## 3-atom Sn cluster on the clean buckled-dimer Ge(100)-p(2×2) surface, most stable flat-lying geometry
r2SCAN+rVV10 results
remark: the flat form isn't level
closest Sn···Sn contact within the cluster: 3.09 Å
shortest bond length to surface Ge: 2.74 Å
overall charge state of the cluster from Bader charge analysis: 0.86 e
Σm_Hirshfeld over the cluster atoms (spin only): 0.0 μB
metal–support adhesion energy of the whole cluster, with the free cluster held in its adsorbed shape (positive if bound): 6.76 eV

## Sn_3/H:Si(100)-(2×1), each dimer atom singly H-capped, most stable three-dimensional or standing geometry
r2SCAN+rVV10 results
remark: the heaped form may be barely stable, or a saddle
closest Sn···Sn contact within the cluster: 2.75 Å
shortest bond length to surface H: 2.19 Å
overall charge state of the cluster from Bader charge analysis: 0.22 e
Σm_Hirshfeld over the cluster atoms (spin only): 0.0 μB
metal–support adhesion energy of the whole cluster, with the free cluster held in its adsorbed shape (positive if bound): 0.88 eV

## cluster of 2 Sn atoms on a 4H-SiC(0001) surface whose top-layer Si atoms are each terminated by a single H, most stable flat-lying geometry
r2SCAN+rVV10 results
closest Sn···Sn contact within the cluster: 2.76 Å
shortest bond length to surface H: 2.70 Å
overall charge state of the cluster from Bader charge analysis: 0.05 e
Σm_Hirshfeld over the cluster atoms (spin only): 1.8 μB
metal–support adhesion energy of the whole cluster, with the free cluster held in its adsorbed shape (positive if bound): 0.31 eV

## Sn_3 cluster on the bare CoSi2(111) surface, Si-Co-Si trilayer termination, most stable three-dimensional or standing geometry
r2SCAN+rVV10 results
closest Sn···Sn contact within the cluster: 2.81 Å
shortest bond length to surface Co: 2.53 Å
overall charge state of the cluster from Bader charge analysis: 0.63 e
Σm_Hirshfeld over the cluster atoms (spin only): 0.3 μB
metal–support adhesion energy of the whole cluster, with the free cluster held in its adsorbed shape (positive if bound): 5.33 eV